Simulation summary

## Rb2MnBr4 in I4/mmm
PBEsol+DMFT at 600 K results
magnetic-ion contribution to the states at the poorer edge of that gap: 0.0 %

## Ti4NiCd in No. 123
DFT-PBE results
cell volume per atom: 16.6 Å³/atom

## Ag3Cr2F12 in No. 147, transition: Curie
PBE+U linear response, mean field results
mean-field Curie temperature from linear-response theory: 345 K

## MgGa3 in No. 139
DFT-PBE results
shear modulus: 13 GPa
Young modulus: 35 GPa

## BaIrSi in P213
DFT-PBE results
calculated electronic band gap: 0.00 eV

## Na3AuS2 in No. 167
hybrid DFT (HSE06) results
calculated min. direct gap: 3.96 eV

## InAlTe3 in No. 9
HSEsol results
cell volume per atom: 33.1 Å³/atom

## Zr2NiGa8 in No. 123
DFT (r2SCAN) results
cell volume per atom: 16.4 Å³/atom

## VMo3Ni2B4 in Amm2
DFT (r2SCAN) results
formation energy per atom: -0.50 eV per atom

## Li3MgTaO5 in No. 2
DFT (r2SCAN) results
calculated electronic band gap: 5.02 eV

## Pd2Cu2Au in No. 129
DFT (r2SCAN) results
mass density: 12.67 g/cm3
E_coh per atom: 3.99 eV per atom
DOS at the Fermi level: 0.29 per eV per atom

## YAgTe2 in P3m1
optB86b-vdW results
cell volume per atom: 31.4 Å³/atom

## CsCl-type IrGa
DFT (r2SCAN) results
bulk modulus B: 246 GPa

## ScTiFe4Si4 in Pmc21, transition: Néel
r2SCAN linear response results
linear-response MFA antiferromagnetic transition temperature T_N: 1465 K
Weiss constant θ from linear-response J_ij: 630 K
energy width of the spin-wave dispersion from a linear-response (LR) calculation: 787 meV
spin-wave velocity (linear response): 70.9 km/s

## Li4TiO4 in Cmcm
DFT (r2SCAN) results
mass density: 2.61 g/cm3
E_hull (compound itself excluded from the hull): -5 meV atom⁻¹
E_coh per atom: 5.07 eV per atom

## Li9MoTc7O32 in No. 38
hybrid DFT (HSE06) results
calculated electronic band gap: 4.06 eV

## La3VAs5 in P63/mcm
DFT (r2SCAN) results
cell volume per atom: 23.2 Å³/atom

## ErPdB4 in No. 55
a learned potential, on a structure that the potential relaxed and DFT didn't results
volume of the MLFF-optimized structure without DFT optimization: 10.22 Å³/atom
ΔE_f with both energy and relaxation from an ML potential instead of DFT: -0.489 eV per atom
machine-learned force field energy above the hull of competing phases (MLFF-optimised geometry, not optimised by DFT): 78 meV atom⁻¹

## Ta3CAs in No. 63
DFT-PBE results
formation energy per atom: -0.50 eV per atom

## Li2Ru in Ibam
r2SCAN+rVV10 results
cell volume per atom: 18.3 Å³/atom

## BPO4 (boron phosphate) in No. 7
DD-r2SCANH results
smallest vertical gap relative to the band gap E_g, both from DD-r2SCANH: 0.21 eV

## KLiTe in No. 129
r2SCAN+rVV10 results
calculated min. direct gap: 3.11 eV

## LiV3O6 in No. 8
DFT (r2SCAN) results
mass density: 4.36 g/cm3
E_hull (compound itself excluded from the hull): 12 meV atom⁻¹
E_coh per atom: 5.89 eV per atom

## BaFeO(BO3) in No. 174
DFT (r2SCAN) results
formation energy per atom: -2.49 eV per atom

## Ca2GeSiN4 in No. 82
DFT (r2SCAN) results
magnetization M: 0.00 μB/atom

## La2Ac3Sb3As in No. 193
DFT (r2SCAN) results
formation energy per atom: -1.35 eV per atom

## Pd4Se in P-421c
DFT (r2SCAN) results
shear modulus: 39 GPa
Young modulus: 107 GPa

## defect chalcopyrite magnesium gallium selenide
DFT-PBE results
cell volume per atom: 26.4 Å³/atom

## Ac2CoMnO6 in No. 12, transition: Curie
r2SCAN+U fit to orders, Monte Carlo results
Curie temperature from exchange parameters fitted to energies of magnetic configurations: 360 K

## Na2B4O7 (anhydrous borax) in No. 149
DFT-PBE results
formation energy per atom: -2.32 eV per atom
observed: Na2B4O7 (β, triclinic, P-1): formation enthalpy = -786.4 kcal/mol

## Sn2Mo3F13 in No. 2
DFT-PBE results
cell volume per atom: 18.4 Å³/atom

## Na2PdH2 in I4/mmm
hybrid DFT (HSE06) results
cell volume per atom: 14.4 Å³/atom